Calculated properties

compound; space group; case; functional; remark; formation energy [eV/atom]
ScAl₂N₃; Cm; -; PET-OMat-S (machine-learned potential); -; -1.49
Hf₂ZrNbO₈; P-4m2; -; PBEsol; -; -3.31
Cd6SSe2Te3; C2/m; -; PBEsol; -; -0.35
Zr₃TiO₆Te₂; Pm; -; PBEsol; doubtful: it includes the strain energy of another functional's geometry; -2.56
Hf₂NS; Pmm2; -; PBE; -; -1.32
NbSiC2; P63mc; -; AM05; doubtful: it includes the strain energy of another functional's geometry; 0.16
SrBa2F6; P-3m1; -; revPBE+D3(BJ); -; -3.89
Ta₃Co₈Al; C2/m; -; PW91; doubtful: it includes the strain energy of another functional's geometry; -0.31
MnPtAs; F-43m; spins ferromagnetic; MS2; -; -0.31
VSn2Se6; P-3m1; -; PBEsol; doubtful: it includes the strain energy of another functional's geometry; -0.40
Cs₂TaNbO₆; Pmm2; -; SCAN; doubtful: it includes the strain energy of another functional's geometry; -2.79
NaIn; C2/m; -; MACE-MPA-0 (machine-learned potential); -; -0.10
Hf₄AlN₃; P6₃/mmc; -; PBE; -; -1.54
Th₃Tl₅; Cmcm; -; PET-OMat-S (machine-learned potential); -; -0.16
PbCuHfO₄; I4mm; -; AM05; -; -1.85
In2GaAlP4; Pmm2; -; MACE-MPA-0 (machine-learned potential); -; -0.37
ScGaAlN₃; P3m1; -; PET-MAD-S 1.6 (machine-learned potential); -; -1.26
InGa₂As₃; Pm; Pm order with 44% unlike pairs; LDA; -; -0.27
MoReS4; P-6m2; -; PBE; doubtful: it includes the strain energy of another functional's geometry; -0.57
Hf₄ZrS₂Se₈; P-3m1; -; PBEsol; doubtful: it includes the strain energy of another functional's geometry; -1.42
SnTe₂; Fd-3m; -; SevenNet-l3i5 (machine-learned potential); -; -0.08
MoSeTe; R3m; -; vdW-DF2; -; -0.34
InGaS₂; P3m1; -; PET-OMat-S+D3(BJ) (machine-learned potential); -; -0.64
tetragonal scheelite BiVO₄; -; -; WC; doubtful: it includes the strain energy of another functional's geometry; -2.07
LuZn4FeO7; P63/mmc; -; PBE+U; -; -2.19
SnO; -; sheet; PBE; -; -1.25
SnCSi₆; R3m; -; SCAN; doubtful: it includes the strain energy of another functional's geometry; 0.30
Sn₂HfTiO₆; Amm2; -; MACE-MPA-0 (machine-learned potential); -; -2.56
InLiS; Pma2; -; rVV10; -; -0.73
NaZnVO4; Cmcm; -; PBE; -; -2.20
LiAgCl₂; P3m1; -; PET-OMat-S (machine-learned potential); -; -1.28
RuCo₂NiSi₄; R-3m; -; MACE-MPA-0 (machine-learned potential); -; -0.40